* bare Ir(111), surface Ir atom (bonded to 9 Ir, and to N of the adsorbate; 0.2 Å above the adsorbate-free surface's top heavy atom; one of 2 alike) beside intact adsorbed Ta(NMe2)5, coverage 0.98 per nm²: r2SCAN ΔSCF on r2SCAN+rVV10 geometries (remark: its lab check passed, but had no case like this; partly dissociated, with a bond stretched by over 18%) Ir 4f7/2 BE (vs. EF, one-point calibration to experiment) 60.62 eV, Ir 4f7/2 BE shift from the substrate signal -0.19 eV, initial-state component of the Ir 4f7/2 binding energy shift with respect to the substrate line -0.28 eV, final-state term of ΔEB(Ir 4f7/2) relative to the substrate peak 0.09 eV